Crystal & Symmetry & System & Method & Remark & Result \\
\hline
NiSi2 & Fm-3m & - & optB88-vdW & - & near-Fermi-level density of states (DOS, window half-width ≈ 0.2 eV) 0.302 states/eV per atom; mean Fermi speed 7.124 10⁵ m/s; shear modulus (VRH average) 44.42 GPa; isotropic Young's modulus in the Voigt–Reuss–Hill (VRH) scheme 119.8 GPa; C11 169.0 GPa; C12 113.9 GPa \\
Cd$_2$Si$_2$P$_3$I$_3$ & Cm & under 2 GPa pressure & rev-vdW-DF2 & - & near-Fermi-level density of states (DOS, window half-width ≈ 0.2 eV) 0.241 states/eV per atom \\
cerium lanthanum oxide (Ce$_2$LaO$_3$) & P$\bar{3}$m1 & - & MS2 & doubtful & near-Fermi-level density of states (DOS, window half-width ≈ 0.2 eV) 0.828 states/eV per atom \\
AgLiCu2Te2 & P-3m1 & on the lattice of NaLiCu2Te2 & DFT (PBEsol) & - & near-Fermi-level density of states (DOS, window half-width ≈ 0.2 eV) 0.123 states/eV per atom \\